Calculated properties

formula	symmetry	case	functional	remark	calculated bandgap [eV]
V2Ti	I4/mmm	(110) surface, 8.6 Å thick film	r²SCAN	-	0.00
Ru3NbTi2	-	(110)-cut slab, thickness ≈ 9 Å, indexed as {110} in the underlying cubic cell, Al substituted for the outermost Ru	GGA-PBEsol	-	0.00
VHfGe	Fmmm	-	r²SCAN	-	0.00
W6MoNb	Pmmm	-	HSE06	-	0.00
InLa3Ge	Fmmm	(110) surface, 8.7 Å thick film	HISS	-	0.00
AgRh2Zr2	P4/mbm	(100) surface, 3.7 Å thick film	GGA-PBEsol	-	0.00
MgSiPAs	Cc	(010) surface, 4.1 Å film	HSE06	-	1.92
Al6Cu3Mn	P3m1	(11-20) surface, 6.1 Å thick film	HSE06	-	0.00
GaCoMnNb	F-43m	-	HSE06	doubtful	1.18
Rh3IrCaSr	R3m	-	r²SCAN	-	0.00
MgAg2TiSe4	I-4	(100) surface, 14.8 Å film	HSE06	-	1.66
holmium(III) phosphate	I41/amd	-	HISS	-	7.65
Mo3CsTe3	P63/m	-	GGA-PBEsol	-	0.00
CuKH2	C2/m	(110) surface, 12.5 Å thick film	HSE06	-	2.62
IrBaSbO6	P312	(11-20) surface, 10.6 Å thick film	HSE06	-	1.52
InScS3	Cmc21	isolated sheet, 1 layer thick	HISS	-	3.65